Simulation summary

Formula	Space group	System	Functional	Result
Y₆MoO₁₂	R3̄, No. 148	neutral vacant Y site, Y-rich	DFT-r2SCAN	ΔE_f 13.07 eV
BaCoGe	Cmme, No. 67	-	r²SCAN+rVV10	layer exfoliation energy 40.9 meV/Å^2; E_exfoliation 115 meV per atom; monolayer DOS at E_F 1.06 per eV per atom; monolayer work function 2.61 eV; monolayer thickness t (top to bottom atomic plane) 5.44 Å
Zn4MnTe5	Cm	(010) surface, ending in Zn4MnTe5 over Zn4MnTe5, from the bulk band edges	r²SCAN+rVV10	electron affinity (EA) 3.52 eV
MgZn₂Te₃	Cc, No. 9	N-on-Te substitution, site 4a at 0.37 0.41 0.11	DFT-HSE06	(-/0) CTL above the VBM 0.08 eV; (-/0) CTL below the CBM 2.51 eV